Simulation summary

crystal & system & functional & remark & result \\
\hline
non-crystalline Ga-Zn oxide of metal composition Ga:Zn = 5:1 & O atom (neighbours Ga at 1.84 Å (which has 4 O), Ga at 1.84 Å (3 O), Zn at 1.89 Å (4 O); 2.61 Å from the defect) at an O vacancy holding one H (charge -1; as H on metal; the missing O was bonded to 3 Ga; nearest metals Ga at 1.8 Å, Ga at 1.8 Å, Ga at 1.9 Å, Zn at 3.6 Å and Ga at 3.6 Å) & r²SCAN & such values missed their lab check; a learned potential made the glass; metals trap two of the electrons & C_Q(¹⁷O) 4.38 MHz; asymmetry parameter η of the electric field gradient tensor 0.60 \\
the reactant complex of the gas-phase ligand exchange WO(CH3)Cl3 + Al(CH3)3 → WO(CH3)2Cl2 + Al(CH3)2Cl & singlet & ωB97X-D3(BJ) (ωB97X-V for some structures) & - & entropy relative to the separated reactants at 298 K and 1 bar -157.4 J/(mol K) \\
Ti diffusion along the Σ17 (530)[001] symmetric tilt grain boundary in bcc Mo & - & GGA-PBEsol & the same calculation in r2SCAN missed its lab check & energy of substitutional Ti above the most favourable Ti configuration there 0.00 eV; relative stability of the Ti_Mo–V_Mo pair (energy above the most stable Ti state there) 1.28 eV; energy of the Ti interstitial/interstitialcy relative to the lowest-energy Ti configuration there 1.50 eV \\
AlN(0001), with three F for every four top Al atoms & recoil ejection of F from the surface, kick along the outward normal to the F atom, which has 2 F-Al bonds to the surface and lies 0.49 Å below the highest atom, 1.00 nm² cell at 0 K & r²SCAN molecular dynamics & not checked against measurements; the fragment may still share charge with the slab where its flight was stopped & minimum recoil kinetic energy needed to escape the surface 7.86 eV; threshold recoil energy normalized to the frozen-atom removal energy 1.10 \\